cobalt nickel germanide (CoNiGe2) (Pmn21, No. 31)
functional: PW91
density of states N(E) averaged over approximately E_F ± 0.2 eV: 0.413 states/eV per atom

IrAgCd4Al2 (R3m)
functional: GGA-PBEsol
density of states N(E) averaged over approximately E_F ± 0.2 eV: 0.370 states/eV per atom

TlAsGe2N4 (I-4, No. 82), at 8 GPa
functional: revTPSS
density of states N(E) averaged over approximately E_F ± 0.2 eV: 0.477 states/eV per atom

HfSiCSn (R3m, No. 160)
functional: rev-vdW-DF2
density of states N(E) averaged over approximately E_F ± 0.2 eV: 0.552 states/eV per atom

AlB2-type LuB2, -1.5% biaxial strain in the (0001) plane, other dimensions held
functional: GGA-PBEsol
density of states N(E) averaged over approximately E_F ± 0.2 eV: 0.294 states/eV per atom
⟨v_F⟩: 6.906 10⁵ m/s
energy difference ΔE with respect to the unstrained lattice: 8.234 meV atom⁻¹
direction-averaged in-plane stress σ_ip (positive for tension): -7.981 GPa

intermetallic PdNi3 (P4/mmm, No. 123), -3.6% uniaxial strain along [110]
functional: r²SCAN
density of states N(E) averaged over approximately E_F ± 0.2 eV: 1.346 states/eV per atom
electron spin polarization in an energy window around E_F: -75.88 %
max. atomic spin moment m_s: 0.883 μ_B

calcium germanide (CaGe2) (P6/mmm, No. 191), on the lattice of EuGe2
functional: r²SCAN
density of states N(E) averaged over approximately E_F ± 0.2 eV: 0.394 states/eV per atom
⟨v_F⟩: 8.116 10⁵ m/s

WTiO4 (I-4m2), +2% biaxial strain in the (001) plane
functional: PBEsol+U
density of states N(E) averaged over approximately E_F ± 0.2 eV: 0.386 states/eV per atom
energy difference ΔE with respect to the unstrained lattice: 17.85 meV atom⁻¹
direction-averaged in-plane stress σ_ip (positive for tension): 12.66 GPa

zirconium titanium nitride (ZrTiN2) (R-3m, No. 166), +1.6% biaxial strain in the (0001) plane
functional: LAK
density of states N(E) averaged over approximately E_F ± 0.2 eV: 0.389 states/eV per atom
energy difference ΔE with respect to the unstrained lattice: 8.453 meV atom⁻¹
direction-averaged in-plane stress σ_ip (positive for tension): 7.142 GPa

GaInSbCl (P3m1, No. 156)
functional: LDA
density of states N(E) averaged over approximately E_F ± 0.2 eV: 0.283 states/eV per atom

intermetallic CoAl3 (P4/mmm, No. 123), +2.4% biaxial strain in the (001) plane
functional: LDA
density of states N(E) averaged over approximately E_F ± 0.2 eV: 0.510 states/eV per atom
⟨v_F⟩: 5.215 10⁵ m/s
direction-averaged in-plane stress σ_ip (positive for tension): 4.347 GPa

indium lead silicide (InPbSi) (P63/mmc, No. 194), at 1.5 GPa
functional: LDA
density of states N(E) averaged over approximately E_F ± 0.2 eV: 0.390 states/eV per atom